First-principles data

## SnS (R3m)
r2SCAN+rVV10 results
crystallographic density Dx: 5.10 g/cc
energy of cohesion: 3.70 eV atom⁻¹
observed: SnS (Pnma): cohesive energy = 682 kJ/mol (heats of formation); SnS (orthorhombic, Pnma): density = 5.2 g/cm³

## Na5Ta12N20 (C2/m)
DFT (r2SCAN) results
crystallographic density Dx: 9.58 g/cc
formation energy with respect to competing phases: 86 meV per atom
energy of cohesion: 6.43 eV atom⁻¹
electronic DOS g(EF): 0.22 per eV per atom

## TlSe2 (I4/mcm)
DFT (r2SCAN) results
crystallographic density Dx: 7.14 g/cc
energy of cohesion: 2.59 eV atom⁻¹
electronic DOS g(EF): 0.807 per eV per atom

## NaLa2Sb3O11 (Pn-3)
DFT (r2SCAN) results
crystallographic density Dx: 6.35 g/cc
formation energy with respect to competing phases: 53 meV per atom
energy of cohesion: 5.11 eV atom⁻¹

## Cs5Y6CuSe12 (P21/m)
r2SCAN+rVV10 results
crystallographic density Dx: 5.03 g/cc
formation energy with respect to competing phases: 15 meV per atom
energy of cohesion: 4.71 eV atom⁻¹

## ordered NbFeGe0.5Si0.5 (Pmc21)
DFT (r2SCAN) results
crystallographic density Dx: 7.70 g/cc
formation energy with respect to competing phases: 6 meV per atom
energy of cohesion: 5.58 eV atom⁻¹
electronic DOS g(EF): 0.51 per eV per atom

## Al2CrSe4 (C2/m)
r2SCAN+rVV10 results
crystallographic density Dx: 4.28 g/cc
formation energy with respect to competing phases: 41 meV per atom
energy of cohesion: 4.03 eV atom⁻¹

## alpha-germanium monosulfide
r2SCAN+rVV10 results
crystallographic density Dx: 4.12 g/cc
formation energy with respect to competing phases: 20 meV per atom
energy of cohesion: 3.85 eV atom⁻¹
observed: density = 4.24 g/cm³ (orthorhombic, single crystal, calculated from X-ray cell), cohesive energy = 715 kJ/mol (heats of formation)

## Hf2CBi2 (R-3m)
r2SCAN+rVV10 results
crystallographic density Dx: 11.87 g/cc
formation energy with respect to competing phases: -70 meV per atom
energy of cohesion: 5.90 eV atom⁻¹
electronic DOS g(EF): 0.32 per eV per atom

## CuPt2O3 (Ama2)
DFT (r2SCAN) results
crystallographic density Dx: 11.41 g/cc
formation energy with respect to competing phases: 27 meV per atom
energy of cohesion: 4.55 eV atom⁻¹

## PtCu (Fd-3m)
DFT (r2SCAN) results
crystallographic density Dx: 15.71 g/cc
formation energy with respect to competing phases: 19 meV per atom
energy of cohesion: 4.95 eV atom⁻¹
electronic DOS g(EF): 0.55 per eV per atom
observed: PtCu (rhombohedral mineral, R-3m): density = 15.63 g/cm³ (calculated from X-ray cell)

## VSb (vanadium antimonide) (Cmcm)
DFT (r2SCAN) results
crystallographic density Dx: 6.81 g/cc
energy of cohesion: 3.86 eV atom⁻¹
electronic DOS g(EF): 0.18 per eV per atom

## Na21Sr2O(CN2)11(NH2) (P1)
r2SCAN+rVV10 results
crystallographic density Dx: 2.42 g/cc
formation energy with respect to competing phases: 34 meV per atom
energy of cohesion: 4.51 eV atom⁻¹

## Sc2Zr2Tl2C3 (R-3m), without spin polarization
DFT (r2SCAN) results
crystallographic density Dx: 7.84 g/cc
energy of cohesion: 5.89 eV atom⁻¹
electronic DOS g(EF): 0.172 per eV per atom

## CsBO2 (cesium metaborate) (Pnma)
r2SCAN+rVV10 results
crystallographic density Dx: 4.09 g/cc
formation energy with respect to competing phases: 40 meV per atom
energy of cohesion: 5.62 eV atom⁻¹
observed: CsBO2 (cubic): density = 3.7 g/cm³ (approximate)

## Hf19C12Te5 (P2/m)
DFT (r2SCAN) results
crystallographic density Dx: 12.09 g/cc
formation energy with respect to competing phases: 74 meV per atom
energy of cohesion: 7.12 eV atom⁻¹
electronic DOS g(EF): 0.29 per eV per atom

## Lu5Si5O17 (P1)
DFT (r2SCAN) results
crystallographic density Dx: 6.19 g/cc
formation energy with respect to competing phases: 33 meV per atom
energy of cohesion: 6.85 eV atom⁻¹

## Hg5Cd5Te2S8 (P21)
DFT (r2SCAN) results
crystallographic density Dx: 6.30 g/cc
formation energy with respect to competing phases: 31 meV per atom
energy of cohesion: 2.28 eV atom⁻¹

## Co3Ga2Ge (Pmma)
DFT (r2SCAN) results
crystallographic density Dx: 9.14 g/cc
formation energy with respect to competing phases: 66 meV per atom
energy of cohesion: 4.05 eV atom⁻¹
electronic DOS g(EF): 0.34 per eV per atom

## ordered CaSe0.5S0.5 (R3m)
r2SCAN+rVV10 results
crystallographic density Dx: 3.26 g/cc
formation energy with respect to competing phases: 30 meV per atom
energy of cohesion: 4.93 eV atom⁻¹

## CeNi2Cu3 (P6/mmm)
DFT (PBEsol) results
crystallographic density Dx: 8.97 g/cc
formation energy with respect to competing phases: 3 meV per atom
electronic DOS g(EF): 1.04 per eV per atom

## Li8MgNi (P4/nmm)
DFT (r2SCAN) results
crystallographic density Dx: 1.23 g/cc
energy of cohesion: 1.89 eV atom⁻¹
electronic DOS g(EF): 0.444 per eV per atom

## Zr8O3N6 (R-3m)
DFT (r2SCAN) results
crystallographic density Dx: 6.86 g/cc
formation energy with respect to competing phases: 77 meV per atom
energy of cohesion: 7.17 eV atom⁻¹
electronic DOS g(EF): 0.01 per eV per atom

## ordered Ba0.5Ca0.5O2 (P21/c)
DFT (r2SCAN) results
crystallographic density Dx: 4.57 g/cc
formation energy with respect to competing phases: 28 meV per atom
energy of cohesion: 4.66 eV atom⁻¹